a-SiO2 (4.1 OH/nm²), tetrakis(tert-butoxo)hafnium adsorbed on a full inhibitor layer of (dimethylamino)trimethylsilane (bound by SiMe3(NMe2) + H* → SiC3H9* + C2H7N; 2.8 per nm²), less one molecule per cell,, supercell area of 1.45 nm² / transition-state theory on HSE06-D3(BJ)//r2SCAN+rVV10 (remark: not checked against measurements; one patch of a glass that a learned potential made; the slab has a lower form; with estimated vibrations) / Arrhenius activation energy of molecular desorption at 250 °C: 0.89 eV / 150 °C rate constant for desorption as the intact molecule, as log10(k/s⁻¹): 10.2 / 250 °C rate constant for desorption as the intact molecule, as log10(k/s⁻¹): 12.2